Computed values

CdThMo3O12 (P63/m), at 300 K | DFT-r2SCAN | frequency below which heat is carried in 100 nm grains (50%) 45 cm-1 | frequency below which heat is carried in 100 nm grains (90%) 289 cm-1
ordered W0.75Mo0.25Te0.5Se1.5 (P-6m2), conduction electrons | r²SCAN+SOC (remark: The undoped crystal's own electrons and holes change the coefficient by 10 μV/K or more up to 10¹⁹ per cm³ at 900 K, and the second set's often at heavier doping and lower temperature too. Those values hang on the gap, and on giving electrons and holes the same relaxation time. r2SCAN usually makes a gap too narrow. HSE06 gives these bands a gap of 1.08 eV) | Seebeck coefficient at 900 K (doping 1e+18 per cm³) -348 μV/K | Seebeck coefficient at 900 K (doping 1e+19 per cm³) -494 μV/K | Seebeck coefficient at 900 K (doping 1e+20 per cm³) -331 μV/K | Seebeck coefficient at 900 K (doping 1e+21 per cm³) -144 μV/K
Li2BeSiO4 (C2221), holes | HSE06+SOC | Seebeck coefficient at 600 K (doping 1e+18 per cm³) 756 μV/K | Seebeck coefficient at 600 K (doping 1e+19 per cm³) 558 μV/K | Seebeck coefficient at 600 K (doping 1e+20 per cm³) 364 μV/K | Seebeck coefficient at 600 K (doping 1e+21 per cm³) 197 μV/K
BaSrMnTe3 (Cmcm) | r²SCAN+rVV10 and PBEsol+U | static permittivity 11.9